Simulation summary

Calculations on Sr2ZnSi (space group P21/m) with r²SCAN yield a calculated bandgap energy of 0.00 eV.